Computed values

When the 90 O atoms in amorphous gallium-zinc oxide (1:1 Ga:Zn) (quenched, defect-free, sample ID 2) is calculated with LAK on r²SCAN geometries (remark: such values missed their lab check; a learned potential made the glass), the site-averaged absolute value of C_Q for ¹⁷O (all O sites) is 3.99 MHz, the average absolute ¹⁷O NQCC (C_Q) across the 59 sites bonded to 3 metal cations is 4.63 MHz and the average absolute ¹⁷O NQCC (C_Q) across the 31 sites bonded to 4 metal cations is 2.76 MHz.
When the reaction Si-CH3 + H2O → Si-OH + CH4 of one molecule with one Si-CH3 bond in organosilicate glass (SiCOH) with CH3/Si = 1 (Si₂₂C₂₂O₃₃H₆₆ model) (at one 1.85 Å bond picked for a low transition state, with the attacked Si bonded to 2 O and 2 C, and the leaving C to 3 H and 1 Si at angles of 111°, 111° and 113° to the bond, before the molecule comes) is calculated with r²SCAN+rVV10 (remark: the glass is a bond-switching model), the atoms-in-molecules (AIM) charge on the Si undergoing attack is 3.04 e and the AIM charge on the departing carbon atom is -0.73 e.
We ran HSE06 on r²SCAN+rVV10 geometries on P21/c ZrO₂ with 12.5% of the cations replaced by Ga, charge-balanced by O vacancies at 3.12% site concentration (fully relaxed Zr₂₈Ga₄O₆₂ supercell, one special quasi-random structure) (remark: not checked against measurements; the polar phase is strongly distorted) and found that its E_HOMO − E_HOMO(polar Pca2_1 phase), anion-aligned is 0.00 eV and its E_CBM − E_CBM(polar Pca21 phase), aligned at the anions is -0.19 eV.
We ran r²SCAN molecular dynamics on the recoil ejection of H from the surface of β-Si3N4(0001) with 6.0 Cl and 6.0 NH per nm² (kick along the outward normal to the H atom, which has 1 H-N bond to the surface and lies 1.01 Å below the highest atom, 1.50 nm² cell at 0 K, one trajectory after a recoil of 5.4 eV) and found that its height gained by the hydrogen atom after 1.81 fs is 0.53 Å, its height gained by the hydrogen atom after 4.44 fs is 1.04 Å, its height gained by the hydrogen atom after 10.61 fs is 1.55 Å, its height gained by the hydrogen atom after 20.3 fs is 2.03 Å, its height gained by the hydrogen atom after 28.58 fs is 2.52 Å and its height gained by the hydrogen atom after 36.31 fs is 3.05 Å.
When an In atom (bonded to 3 O at 2.06 to 2.35 Å and 2 P at 2.57 to 2.73 Å; 0.3 Å into the InP from the interface) in a stack of Al₂O₃/InP(001) stack (In-terminated substrate) is calculated with DFT-HSE06 (remark: one small model of the interface), the q_In (IAO, ground state) is 0.93 e.
We ran CCSD(T)//ωB97X-D3(BJ) on the gas-phase dissociative electron attachment e⁻ + RuHCl → RuH⁻ + Cl (remark: not checked against measurements; a ground state's spin is unsure) and found that its thermodynamic threshold energy at 0 K is 2.79 eV.
When Pb on the Ga site in gallium(III) nitride (global-minimum configuration found for each charge state) is calculated with DD-r²SCAN (remark: not checked against measurements), the lowest principal value of the elastic dipole tensor for q = +1, EF = E_VBM (positive = expansive) is 11.0 eV, the middle principal elastic dipole moment at charge +1, Fermi level at VBM (sign convention: positive expands the crystal) is 14.0 eV and the most positive principal value of the elastic dipole tensor for charge state +1, Fermi level pinned at the VBM (positive for an expansive defect) is 14.0 eV.
When the aqueous oxidation of the Si-H bond of Si(NH2)3-H (a cluster model of hydrogen-rich nitride or polysilazane) by peracetic acid (3 further explicit waters, etchant at 1 mol/L, multistep oxidation) is calculated with ωB97M-V/C-PCM//B3LYP-D4 (remark: this method missed its lab check; the vibrations don't confirm a saddle), the ΔG of TS1 for Si-O bond formation at 25 °C with respect to the separate reactants is 28.3 kJ/mol.